{"compound": "C at the Σ11 (113)[1-10] symmetric tilt grain boundary in fcc Ir", "system": "interstitial, 1.17 solute atoms per nm²", "method": "DFT (r2SCAN)", "minimum C–Ir separation [Å]": 1.96, "net atomic charge of the C solute from Bader analysis [e]": -0.60, "dilation normal to the GB plane relative to the clean GB [Å]": 0.06}